DFT results

We ran PBEsol on a neutral arsenic vacancy (site 3 of 6) in Ga3Al5P2As6 (R3m, #160) (48-atom cell) and found that its calculated energy of the lowest unoccupied state relative to the highest occupied state is 0.000 eV.
When a tantalum dopant on a titanium site in TiV3In2C2 (P3m1, #156) (1 in 4) is calculated with PET-OMat-S (machine-learned potential), the substitutional energy is 0.56 eV.